Computed values

- SrAs2O6 [P-31m]: r2SCAN hole self-trapping energy 0.90 eV, hole polaron level depth (ε_pol − E_VBM) 2.24 eV
- orthorhombic HgSO₄ [Pmn2₁]: r2SCAN hole self-trapping energy 0.53 eV, hole polaron level depth (ε_pol − E_VBM) 2.10 eV